According to r²SCAN, Ca at the Zr position paired with N at the O position in monoclinic zirconium oxide [P2_1/c] (remark: the host may rearrange around N_O(+3)) has an E_b for Ca_Zr²⁻ + N_O³⁺ -> (Ca_Zr-N_O)⁺ (positive if bound) of 2.10 eV. According to r²SCAN, the 193Ir Mössbauer spectrum of WNi8Ir2 [P-1] has a QS(Ir) of 0.34 mm/s, a principal component of the electric field gradient at the iridium site of 2.00 ×10²¹ V/m² and a quadrupole asymmetry parameter for iridium of 0.83. According to r²SCAN, ZrAg2Au [I-4m2] has an Au quadrupolar coupling magnitude of 135 MHz and a highest NQR transition frequency for Au of 67.5 MHz. According to r2SCAN with spin–orbit coupling, NbMo2Fe9 [R-3m] has an orbital contribution to the Mo magnetic moment with spins oriented along the c axis of 0.009 μB and a Mo orbital magnetic moment (spin quantization axis along a) of 0.012 μB. According to r²SCAN, YIr2Al3 [P6/mmm] has a principal component of the electric field gradient at the iridium site of 12.0 ×10²¹ V/m², a quadrupole asymmetry parameter for iridium of 0.00, an Ir quadrupolar coupling magnitude of 236 MHz and a highest NQR transition frequency for Ir of 118 MHz. According to r²SCAN, the 197Au Mössbauer spectrum of Sr2Ag2Au4Al [I4/mmm] has a QS(Au) of -1.80 mm/s, a principal component of the electric field gradient at the gold site of -17.0 ×10²¹ V/m² and a quadrupole asymmetry parameter for gold of 0.04. According to r²SCAN, the 193Ir Mössbauer spectrum of Ti2Ir2Sn [P4/mbm] has a QS(Ir) of -1.79 mm/s, a principal component of the electric field gradient at the iridium site of -10.8 ×10²¹ V/m² and a quadrupole asymmetry parameter for iridium of 0.65. According to r2SCAN+rVV10, Mg3GeI8 [R-3m] has a quadrupole asymmetry parameter for magnesium of 0.54 and a quadrupole asymmetry parameter for germanium of 0.00. According to HSE, MgMnSbO6 [P-31c] has a max abs(m) in Mn atomic spheres of 2.74 μB and a max abs(m) in O atomic spheres of 0.37 μB. According to r²SCAN, CuBSe2 [C2/m] (T/K = 300) has a median lifetime of the phonons responsible for heat conduction along the hardest heat-flow direction of 4.5 ps. At the r²SCAN level, the 197Au Mössbauer spectrum of CaAu2Ge [Cmcm] shows a QS(Au) of -1.60 mm/s, a principal component of the electric field gradient at the gold site of -14.9 ×10²¹ V/m² and a quadrupole asymmetry parameter for gold of 0.31. At the r2SCAN with spin–orbit coupling level, HfFe2SiC [Cmcm] shows a Fe orbital moment for magnetization along the b axis of 0.059 μB and an orbital contribution to the Fe magnetic moment with spins oriented along the c axis of 0.053 μB.